Calculated properties

With DFT (PBE), we obtain for LiAg2 (No. 164) an enthalpy of formation of -0.13 eV/atom.
With WC, we obtain for AgCu7O4 (No. 166) an enthalpy of formation of -0.36 eV/atom.
With vdW-DF-C09, we obtain for Hf2SSe2Te (Cm) an enthalpy of formation of -1.37 eV/atom.
With DFT (PBEsol), we obtain for KLaFeTaO6 (No. 99) (remark: not the ground state) an enthalpy of formation of -2.56 eV/atom.
With PET-OMat-S (machine-learned potential), we obtain for Ta5MoC3N3 (No. 44) an enthalpy of formation of -0.67 eV/atom.
With SevenNet-0 (machine-learned potential), we obtain for LaScAl2O6 (P4/mmm) an enthalpy of formation of -3.11 eV/atom.
With DFT (PBE), we obtain for La2PtAlSi2 (Imm2) an enthalpy of formation of -0.91 eV/atom.
Calculations on Ba3Sn2TiO9 (P4/mmm) with DFT (PBEsol) yield an enthalpy of formation of -2.59 eV/atom.